Calculated properties

Pb2Cu2CoO2S2 in I4/mmm by PBEsol -> density 8.367 g/cm³, mean distance to the nearest neighbour 2.266 Å, lattice constant a 3.780 Å, lattice constant c 19.36 Å, mean distance from the Pb site to its 4 nearest neighbours 2.628 Å
Co3Pd2Fe3 in No. 156 by PBEsol -> density 9.665 g/cm³, mean distance to the nearest neighbour 2.493 Å, lattice constant a 2.587 Å, lattice constant c 16.52 Å, mean distance from the Fe site to its 12 nearest neighbours 2.556 Å
Y2Co6Al3B in P-6m2 by r2SCAN -> density 6.267 g/cm³, mean distance to the nearest neighbour 2.349 Å, lattice constant a 5.191 Å, lattice constant c 7.076 Å, mean distance from the Co site to its 8 nearest neighbours 2.458 Å
BaAl2TiO6 in No. 148, R-3 atomic arrangement with 33% mixed pairs by HSE06 -> density 4.055 g/cm³, mean distance to the nearest neighbour 1.927 Å, lattice constant a 4.980 Å, lattice constant c 38.34 Å
Mn2Ir4GaAl in P4/mmm by PBEsol -> density 14.98 g/cm³, mean distance to the nearest neighbour 2.595 Å, lattice constant a 4.244 Å, lattice constant c 6.004 Å, mean distance from the Mn site to its 8 nearest neighbours 2.599 Å
ScMn2Ge4 in No. 139 by r2SCAN (remark: doubtful: two programs disagree under PBEsol) -> density 6.390 g/cm³, mean distance to the nearest neighbour 2.666 Å
MgZn3Hg2S2Se4 in No. 8 by r2SCAN -> density 5.713 g/cm³, mean distance to the nearest neighbour 2.451 Å, lattice constant a 21.37 Å, lattice constant b 4.058 Å, lattice constant c 6.715 Å, β of the conventional cell 90.07 °
Ni2PbGa2 in P63/mmc by r2SCAN -> density 9.325 g/cm³, mean distance to the nearest neighbour 2.484 Å, lattice constant a 3.908 Å, lattice constant c 12.49 Å, mean distance from the Ni site to its 8 nearest neighbours 2.577 Å
As4N6O in No. 58 by HSE06 -> density 3.784 g/cm³, mean distance to the nearest neighbour 1.730 Å, lattice constant a 6.401 Å, lattice constant b 7.399 Å, lattice constant c 7.407 Å, mean distance from the As site to its 4 nearest neighbours 1.757 Å
Ba4Ga3Pb in No. 25 by r2SCAN -> density 5.385 g/cm³, mean distance to the nearest neighbour 3.151 Å, lattice constant a 4.604 Å, lattice constant b 5.151 Å, lattice constant c 12.56 Å, mean distance from the Pb site to its 2 nearest neighbours 2.896 Å
Ca2Cu2ZnO2S2 in I4/mmm by HSE06 -> density 4.607 g/cm³, mean distance to the nearest neighbour 2.280 Å, lattice constant a 3.934 Å, lattice constant c 17.18 Å, mean distance from the Ca site to its 4 nearest neighbours 2.473 Å
In3NAsSb in No. 8, Cm atomic arrangement with 67% mixed pairs by PBEsol -> density 6.163 g/cm³, mean distance to the nearest neighbour 2.395 Å, lattice constant a 21.79 Å, lattice constant b 4.076 Å, lattice constant c 7.123 Å, β of the conventional cell 109.0 °